DFT results

## NaLaTiO₄ in #129, holes
HSE06+SOC results
remark: The holes are so heavy that they may hop rather than move in bands, which the calculation assumes
thermopower at 900 K for a doping level of 1e+18 cm⁻³: 892 μV/K
thermopower at 900 K for a doping level of 1e+19 cm⁻³: 694 μV/K
thermopower at 900 K for a doping level of 1e+20 cm⁻³: 495 μV/K
thermopower at 900 K for a doping level of 1e+21 cm⁻³: 296 μV/K

## tellurium tetrafluoride (TeF₄) in #19
r2SCAN+rVV10 results
highest lattice vibrational frequency: 681 cm^-1
maximum ω_LO(Γ): 681 cm^-1
phonon band centre: 275 cm^-1
Debye temperature Θ_D based on the mean phonon frequency ⟨ω⟩: 528 K
largest phonon band gap: 106 cm^-1
zero-point energy: 51.2 meV/atom